Simulation summary

1. monoclinic hafnium(IV) oxide, Al–W complex (Al_Hf–W_Hf), charge 0, spin 1/2, about C1 symmetry, nucleus: O with 1 W at 1.93 Å and 2 Hf at 2.16 Å, 1.93 Å from the atom with the most spin: PBEsol on HSE06 geometries (remark: the sign means little, as η is near 1) quadrupole coupling eQVzz/h of ¹⁷O -2.14 MHz
2. monoclinic ZrO2 (P21/c), F on O's site next to Sc on Zr's site, charge +1, spin 1/2, on the O site with 3 Zr at a mean 2.09 Å, about C1 symmetry, nucleus: O with 3 Zr at 2.05 to 2.17 Å, 2.74 Å from the atom with the most spin: r2SCAN on HSE06 geometries quadrupole coupling eQVzz/h of ¹⁷O 0.94 MHz, net spin on the atom (in its Voronoi cell) 0.061 electrons
3. theta-aluminum(III) oxide, Ga–Si complex (Ga_Al–Si_Al), charge 0, spin 1/2, on the Al site with 4 O at a mean 1.77 Å and the Al site with 4 O at a mean 1.77 Å, about C1 symmetry, nucleus: O with 1 Si at 1.68 Å and 2 Al at 1.90 to 1.95 Å, 1.68 Å from the atom with the most spin: DD-PBE0 on HSE06 geometries (remark: this charge is never the stable one; the sign means little, as η is near 1) quadrupole coupling eQVzz/h of ¹⁷O 3.91 MHz